- lanthanum silver oxysulfide (P4/nmm): r2SCAN formation energy -2.23 eV atom⁻¹
- defect chalcopyrite zinc indium selenide: AMSET without the carriers' screening of phonons (r2SCAN's bands fitted to HSE06's, with spin-orbit coupling) fraction of electron scattering due to polar phonons in the pure crystal at 600 K 97 %, n-type power factor anisotropy at 600 K (AMSET, best-axis peak over worst-axis value at the same doping) 1.2, n-type PF_max at 600 K (AMSET, best axis) 4.3 μW/(cm K²), σ (AMSET, n_e = 10¹⁹ cm⁻³, T = 600 K) 131 S/cm, μ_e (n = 10¹⁹ cm⁻³, 600 K, AMSET) 82 cm²/(V s)